We ran SevenNet-l3i5 (machine-learned potential) on GaCuGe2O6 (space group No. 146) and found that its incompressibility is 144 GPa.

We ran PET-MAD-S 1.6 (machine-learned potential) on Al7P2As2Sb3 (space group I-4m2) and found that its incompressibility is 62 GPa.

We ran DFT-r2SCAN on Bi10SrBa (space group No. 12) (remark: doubtful: it relaxed to a cell whose proportions differ from the given one's by over 8%) and found that its incompressibility is 29 GPa.

When GaAl4Sb5 (space group I-4m2) is calculated with PET-OMAD-S+D3(BJ) (machine-learned potential), the incompressibility is 56 GPa.

We ran DFT-PBEsol on TaAgCl6 (space group No. 148) and found that its incompressibility is 17 GPa.

When K4Ca2Cd2Bi3Sb (space group Fmm2) is calculated with HISS, the incompressibility is 21 GPa.

When RhNaCs2Cl6 (space group No. 225) is calculated with PET-MAD-S 1.6 (machine-learned potential), the incompressibility is 25 GPa.

We ran DFT-PBEsol on Cu2RbCs3P2 (space group No. 6) and found that its incompressibility is 20 GPa.

When Mg3ZnSe4 (space group Amm2) is calculated with PET-OMat-S (machine-learned potential), the incompressibility is 47 GPa.

We ran PET-OMat-S (machine-learned potential) on MgSr2Al7 (space group P-4m2) and found that its incompressibility is 49 GPa.

When ScY3Mg2 (space group No. 123) is calculated with DFT-PBEsol, the incompressibility is 43 GPa.

We ran PET-MAD-S 1.6 (machine-learned potential) on Zn3Hg3S4Se2 (space group No. 156) and found that its incompressibility is 59 GPa.

When AlIn2PTe3 (space group No. 8) is calculated with PET-OMat-S (machine-learned potential), the incompressibility is 30 GPa.

When La3Au (space group P4/mmm) is calculated with PET-OMat-S (machine-learned potential), the incompressibility is 31 GPa.

When BAl2N3 (space group No. 36) is calculated with PET-OMAD-S (machine-learned potential), the incompressibility is 239 GPa.

We ran PET-OMAD-S (machine-learned potential) on In2Ga2N3As (space group Pm) and found that its incompressibility is 112 GPa.